When a random alloy of Y5.333Sc0.667WO12 (R-3) is calculated with HSE06, the calculated E_g is 4.58 eV.
We ran HSE06 on a random alloy of Ag0.25Cu0.75InSe2 (I-42d) and found that its calculated E_g is 0.80 eV.
We ran HSE06 on a random alloy of SrGd0.5Y1.5O4 (Pnma) and found that its calculated E_g is 5.24 eV.
When a random substitutional alloy of In₄.₅Ga₂.₅Te₁₀ (R32, no. 155) is calculated with HSE06, the calculated E_g is 1.75 eV.
When monoclinic RuBi₂O₆ (C2/m, no. 12) is calculated with r2SCAN, the calculated E_g is 0.40 eV.
When a random substitutional alloy of WS₁.₈₇₂O₀.₁₂₈ (R3m, no. 160) is calculated with HSE06, the calculated E_g is 1.66 eV.
When Ge8Te7Se (R3m) is calculated with r2SCAN+rVV10, the calculated E_g is 0.43 eV.
When a random substitutional alloy of Gd₀.₇₅Y₀.₂₅VO₄ (I4₁/amd, no. 141) is calculated with HSE06, the calculated E_g is 4.52 eV.